Q: What does r2SCAN molecular dynamics give for the recoil ejection of TiCl from the surface of pristine TiN(100) after an uptake of 1.4 Cl atoms nm⁻² (0.71 nm² cell, 0 K, one simulation of a 8.739 eV kick along the outward normal to the whole TiCl unit, which is anchored by 5 Ti-N bonds and whose Ti sits 2.35 Å below the top atom)?
A: The TiCl center-of-mass kinetic energy along the surface normal at 153.86 fs is 0.53 eV and the TiCl center-of-mass kinetic energy along the surface normal at 201.58 fs is 0.35 eV.